First-principles data

Q: What does HSE give for interstitial Mn in c-elemental silicon (charge +1, spin 2, about C3v symmetry, nucleus: Si with 4 Si at 2.34 to 2.41 Å and 1 Mn at 2.47 Å, 2.47 Å from the atom with the most spin, mean of 3 alike)?
A: The net spin on the atom (in its Voronoi cell) is 0.040 electrons, the net s spin on the atom (in its PAW sphere) is -0.002 electrons, the net p spin on the atom (in its PAW sphere) is 0.013 electrons and the net d spin on the atom (in its PAW sphere) is 0.003 electrons.